DFT results

CaGeH (space group P4/nmm)
functional: r²SCAN
formation energy per atom: -0.52 eV/atom

BaAg₂Sb₂ (space group P4/nmm)
functional: r²SCAN
formation energy per atom: -0.58 eV/atom

CaYSe₄ (space group P4mm)
functional: optB86b-vdW
formation energy per atom: -1.49 eV/atom

BaHgIn2P2 (space group R-3m)
functional: r²SCAN
formation energy per atom: -0.58 eV/atom

γ2′-AuCd
functional: r2SCAN+rVV10
formation energy per atom: -0.22 eV/atom
expt.: AuCd (phase not stated): formation enthalpy = -9.28 kcal/mol (298.15 K)

Pt5InP (space group P4/mmm)
functional: r²SCAN
formation energy per atom: -0.51 eV/atom

HfTiO (space group P3m1)
functional: r²SCAN
formation energy per atom: -1.87 eV/atom

BiHgSn2F4 (space group P-1)
functional: r²SCAN
formation energy per atom: -1.73 eV/atom

Zr2RuIrSb2 (space group P-4m2)
functional: r²SCAN
formation energy per atom: -0.88 eV/atom

Co₂TaAl (space group Fm-3m)
functional: r²SCAN
formation energy per atom: -0.50 eV/atom

PtSnF₆ (space group R-3)
functional: r2SCAN+rVV10
formation energy per atom: -1.89 eV/atom

KPdH₂ (space group Cmcm)
functional: r²SCAN
formation energy per atom: -0.23 eV/atom

Ti3Ga4 (space group P4/mbm)
functional: r²SCAN
formation energy per atom: -0.34 eV/atom

RbZnSb₂ (space group P2₁/c)
functional: r²SCAN
formation energy per atom: -0.32 eV/atom

Pb₄CdTe₅ (space group I4/m)
functional: r2SCAN+rVV10
formation energy per atom: -0.46 eV/atom

LuNiSi₂P (space group Cmmm)
functional: r²SCAN
formation energy per atom: -0.74 eV/atom

BaCd2PbBi (space group Cmcm)
functional: r²SCAN
formation energy per atom: -0.44 eV/atom

RhZnSb (space group F-43m)
functional: r2SCAN+rVV10
formation energy per atom: -0.35 eV/atom

Ca₂ZnGe₃ (space group P6₃/mmc)
functional: r²SCAN
formation energy per atom: -0.57 eV/atom

LiZrSiAs (space group P4/nmm)
functional: r²SCAN
formation energy per atom: -0.89 eV/atom

Sc3Be8P8 (space group P-3m1)
functional: r²SCAN
formation energy per atom: -0.71 eV/atom

rock-salt CdS (space group Fm-3m)
functional: HSE06+D3
formation energy per atom: -0.70 eV/atom
expt.: CdS (P63mc): formation enthalpy = -144 kJ/mol (298 K)

zinc-blende CdTe (space group F-43m)
functional: r²SCAN
formation energy per atom: -0.57 eV/atom
expt.: formation enthalpy = -0.48 eV/atom

BaGaO(BO3) (space group P3)
functional: PBEsol
formation energy per atom: -2.46 eV/atom